Calculated properties

rev-vdW-DF2//r²SCAN+rVV10 predicts that the reaction Ru(dmbd)(CO)3 → Ru(dmbd)(CO)2* + CO (Ru(dmbd)(CO)3 = tricarbonyl(2,3-dimethylbutadiene)ruthenium) on TiN(111) fully covered by F atoms sitting where the next N layer would be (surface cell area 0.93 nm²) (remark: r2SCAN+rVV10 missed its lab check on barriers; a higher saddle may lie on the way) has an activation energy Ea referenced to the adsorbed state of 1.75 eV and a transition-state energy relative to the separated reactants of 1.29 eV. r²SCAN+rVV10 gives the reaction O-H* + Hf(NEtMe)4 → O-Hf(NEtMe)3* + HNEtMe (Hf(NEtMe)4 = tetrakis(ethylmethylamido)hafnium) on OH-terminated amorphous HfO2 (6.7 OH nm⁻²) (surface cell area 1.19 nm²) (remark: this method missed its lab check on barriers; crowded by its periodic images; includes a rearrangement of the surface; one patch of a glass that a learned potential made) an activation energy Ea referenced to the adsorbed state of 0.04 eV.